Simulation summary

1. adsorbed CF4 on bare amorphous InGaZnO4, molecularly adsorbed at 0.86 per nm²: r2SCAN+rVV10 (remark: one small patch, and a learned potential made the glass) closest-contact distance between adsorbate F and surface Zn atoms not bonded to each other 2.78 Å, largest change in C-F bond length on adsorption 0.016 Å